Computed values

With PET-OMAD-S (machine-learned potential), we obtain for Mg$_{4}$Zn$_{2}$S$_{3}$Te$_{3}$ (Cm, monoclinic) a Hill shear modulus of 15.74 GPa, a Young's modulus E in the Hill approximation of 42.48 GPa, a highest phonon frequency at q = 0 for the cell used in the calculation of 343.5 cm-1, a ΔE$_{mix}$ vs. P3m1 Mg$_{2}$STe and P3m1 Zn$_{2}$STe of 7.355 meV atom⁻¹, a Hill-averaged Poisson ratio of 0.349 and a polycrystalline longitudinal elastic wave velocity v$_{l}$ of 4.259 km s⁻¹. Calculations on CoCuSi$_{2}$ (Pmn2$_{1}$, orthorhombic) with PET-OMat-S (machine-learned potential) (remark: doubtful: it relaxed to a cell whose proportions differ from the given one's by over 8%) yield a Hill shear modulus of 42.76 GPa and a Young's modulus E in the Hill approximation of 116.4 GPa. Calculations on BaSrZrSnO$_{6}$ (Pmmm, orthorhombic) with rigid-ion Morse (force field) yield a Hill shear modulus of 95.18 GPa, a Young's modulus E in the Hill approximation of 239.8 GPa, a highest phonon frequency at q = 0 for the cell used in the calculation of 876.6 cm-1, a Hill-averaged Poisson ratio of 0.260, a polycrystalline longitudinal elastic wave velocity v$_{l}$ of 6.867 km s⁻¹ and a polycrystalline transverse sound velocity of 3.911 km s⁻¹. With PET-MAD-S 1.6 (machine-learned potential), we obtain for SnPb3SeS3 (Pm-3m) a Hill shear modulus of 26.58 GPa, a Young's modulus E in the Hill approximation of 68.54 GPa, a C$_{11}$ of 126.1 GPa, a C$_{12}$ of 18.30 GPa, a C$_{44}$ of 15.85 GPa and a highest phonon frequency at q = 0 for the cell used in the calculation of 98.96 cm-1. Calculations on Ga$_{5}$As$_{4}$Sb (R3m, rhombohedral) with SevenNet-0 (machine-learned potential) yield a Hill shear modulus of 21.47 GPa, a Young's modulus E in the Hill approximation of 56.55 GPa, a C$_{11}$ of 84.42 GPa, a C$_{12}$ of 37.12 GPa, a C$_{13}$ of 33.30 GPa and a C$_{33}$ of 87.97 GPa. Calculations on Ru$_{4}$AlGe$_{3}$ (Im-3m, cubic) with PET-OMAD-S (machine-learned potential) yield a Hill shear modulus of 92.06 GPa, a Young's modulus E in the Hill approximation of 241.6 GPa, a highest phonon frequency at q = 0 for the cell used in the calculation of 315.4 cm-1, a ΔE$_{mix}$ vs. Pm-3m RuGe and Pm-3m RuAl of -42.33 meV atom⁻¹, a Hill-averaged Poisson ratio of 0.312 and a polycrystalline longitudinal elastic wave velocity v$_{l}$ of 5.769 km s⁻¹. Calculations on Cd$_{3}$ZnTe$_{2}$Se$_{2}$ (Cmm2, orthorhombic) with Stillinger-Weber (force field) yield a Hill shear modulus of 25.10 GPa, a Young's modulus E in the Hill approximation of 64.80 GPa, a highest phonon frequency at q = 0 for the cell used in the calculation of 286.5 cm-1, a ΔE$_{mix}$ vs. P-43m Cd$_{3}$ZnTe$_{4}$ and P-43m Cd$_{3}$ZnSe$_{4}$ of 14.93 meV atom⁻¹, a Hill-averaged Poisson ratio of 0.290 and a polycrystalline longitudinal elastic wave velocity v$_{l}$ of 3.838 km s⁻¹. Calculations on In$_{3}$GaTe$_{2}$SeS (Cm, monoclinic) with MACE-MPA-0+D3(BJ) (machine-learned potential) yield a Hill shear modulus of 13.91 GPa, a Young's modulus E in the Hill approximation of 35.45 GPa, a highest phonon frequency at q = 0 for the cell used in the calculation of 252.7 cm-1, a ΔE$_{mix}$ vs. Cm In$_{4}$Te$_{2}$SeS and Cm Ga$_{4}$Te$_{2}$SeS of -2.667 meV atom⁻¹ and a Hill-averaged Poisson ratio of 0.274. Calculations on Ti$_{2}$NbVSi$_{8}$ (C222, orthorhombic) with MACE-MPA-0 (machine-learned potential) yield a Hill shear modulus of 115.9 GPa, a Young's modulus E in the Hill approximation of 281.1 GPa, a highest phonon frequency at q = 0 for the cell used in the calculation of 400.7 cm-1 and a ΔE$_{mix}$ vs. F222 TiVSi$_{4}$ and F222 TiNbSi$_{4}$ of -3.853 meV atom⁻¹. Calculations on Al$_{4}$As$_{3}$Sb (Pmm2, orthorhombic) with PET-MAD-S 1.6 (machine-learned potential) yield a Hill shear modulus of 36.40 GPa, a Young's modulus E in the Hill approximation of 91.35 GPa, a Hill-averaged Poisson ratio of 0.255, a Vickers hardness H$_{V}$ from an empirical formula of 5.496 GPa, a polycrystalline longitudinal elastic wave velocity v$_{l}$ of 5.357 km s⁻¹ and a polycrystalline transverse sound velocity of 3.073 km s⁻¹. With MACE-MPA-0 (machine-learned potential), we obtain for Mn$_{2}$Nb$_{2}$O$_{7}$ (C2/m, monoclinic) (remark: not the ground state) a Hill shear modulus of 25.94 GPa, a Young's modulus E in the Hill approximation of 70.66 GPa, a highest phonon frequency at q = 0 for the cell used in the calculation of 760.7 cm-1, a Hill-averaged Poisson ratio of 0.362, a polycrystalline longitudinal elastic wave velocity v$_{l}$ of 5.373 km s⁻¹ and a polycrystalline transverse sound velocity of 2.501 km s⁻¹. With PET-MAD-S 1.6 (machine-learned potential), we obtain for Sr$_{3}$CaHg$_{2}$Sn$_{2}$ (P-4m2, tetragonal) a Hill shear modulus of 30.96 GPa, a Young's modulus E in the Hill approximation of 73.60 GPa, a highest phonon frequency at q = 0 for the cell used in the calculation of 173.7 cm-1, a ΔE$_{mix}$ vs. Fm-3m Sr$_{2}$HgSn and Fm-3m Ca$_{2}$HgSn of 7.916 meV atom⁻¹, a Hill-averaged Poisson ratio of 0.189 and a polycrystalline longitudinal elastic wave velocity v$_{l}$ of 3.575 km s⁻¹. Calculations on AlGa2B3N3P3 (P31m) with MACE-MPA-0 (machine-learned potential) yield a Hill shear modulus of 64.31 GPa, a Young's modulus E in the Hill approximation of 161.7 GPa, a highest phonon frequency at q = 0 for the cell used in the calculation of 579.8 cm-1 and a ΔE$_{mix}$ vs. P3m1 AlBNP and P3m1 GaBNP of 5.290 meV atom⁻¹. Calculations on BaSr2Ti2SnO9 (P3m1) with rigid-ion Morse (force field) yield a Hill shear modulus of 91.24 GPa, a Young's modulus E in the Hill approximation of 230.5 GPa, a highest phonon frequency at q = 0 for the cell used in the calculation of 807.2 cm-1, a Hill-averaged Poisson ratio of 0.263, a polycrystalline longitudinal elastic wave velocity v$_{l}$ of 6.978 km s⁻¹ and a polycrystalline transverse sound velocity of 3.957 km s⁻¹. With PBEsol+U, we obtain for cubic SrTiO3 (Pm-3m) a Hill shear modulus of 117.5 GPa, a Young's modulus E in the Hill approximation of 288.2 GPa, a C$_{11}$ of 339.3 GPa, a C$_{12}$ of 94.03 GPa and a C$_{44}$ of 114.1 GPa. When SrTiO3 (Pm-3m) is measured, the shear modulus is 115 GPa, the Young's modulus is 267 GPa, the C11 is 318 GPa (single crystal), the C12 is 100.64 GPa (cubic, single crystal, 298 K) and the C44 is 123.6 GPa (single crystal, 293 K, ultrasonic). With Stillinger-Weber (force field), we obtain for ZnCdHg8S10 (C222) a Hill shear modulus of 25.72 GPa, a Young's modulus E in the Hill approximation of 68.58 GPa, a highest phonon frequency at q = 0 for the cell used in the calculation of 410.0 cm-1 and a ΔE$_{mix}$ vs. I-4m2 CdHg$_{4}$S$_{5}$ and I-4m2 ZnHg$_{4}$S$_{5}$ of 1.265 meV atom⁻¹.